Calculated properties

## TlF, film with its surfaces parallel to the (010) planes, about 9 Å thick, with K for the outermost Tl
DFT-HSE06 results
calculated band gap: 4.52 eV

## tetragonal BaRh2GeP(100) slab (No. 107), 6.0 Å film
vdW-DF3-opt1 results
WF: 3.59 eV

## rhombohedral ScCrAs2(11-20) slab (No. 166), 3.8 Å film
DFT-HSE06 results
remark: doubtful: it includes the strain energy of another functional's geometry
surface energy per unit area: 1.21 J m-2

## mcbirneyite (Cu3V2O8), Br_O defect (site 2 of 4), 1 in 16
DFT-r2SCAN results
average distance from the dopant site to its 3 nearest neighbors: 2.558 Å
volume change per atom: 22.27 %

## orthorhombic BaIrIn4 (No. 51)
HISS results
calculated band gap: 0.00 eV

## hexagonal SrAgIn(10-10) slab (No. 189), 20.2 Å film
HISS results
WF: 2.61 eV

## trigonal SrCa2O3 (No. 164), S_O defect (next to 3 Ca and 3 Sr), 1 in 12
DFT-HSE06 results
calculated width of the largest electronic gap close to E_F: 4.543 eV
calculated highest occupied to lowest unoccupied eigenvalue gap: 4.543 eV

## face-centered cubic Pt
MACE-MPA-0 (machine-learned potential) results
Voigt–Reuss–Hill shear modulus: 49.09 GPa
VRH Young's modulus: 138.2 GPa
elastic stiffness c11: 292.8 GPa
elastic stiffness c12: 228.8 GPa
elastic stiffness c44: 65.46 GPa
ν_H: 0.408
experimental value: shear modulus 61 GPa (polycrystal, 291 K, pure, cast), Young's modulus 168 GPa (isotropic), C11 346.7 GPa (fcc, 298 K), C12 251 GPa (cubic, single crystal, 298 K), C44 76.5 GPa (single crystal, 300 K), Poisson's ratio 0.38 (fcc, commercial purity)

## trigonal SrSnF6 (No. 149)
r²SCANh results
calculated width of the largest electronic gap close to E_F: 7.709 eV
calculated highest occupied to lowest unoccupied eigenvalue gap: 7.709 eV

## monoclinic HfTeSe4 (No. 12), freestanding sheet, 1 layer
TASK results
calculated smallest valence-to-conduction band gap at the same k-point: 1.597 eV

## trigonal InAl5P3As3 (No. 156), Sn_Al defect (site 4 of 5), 20% Sn
WC results
D(E) averaged from about 0.4 eV below to about 0.4 eV above E_F: 0.304 states/eV per atom

## orthorhombic LaPt2Ga (No. 62), Pd_Pt defect (5-fold site), 1 in 16
DFT-HSE06 results
D(E) averaged from about 0.4 eV below to about 0.4 eV above E_F: 0.412 states/eV per atom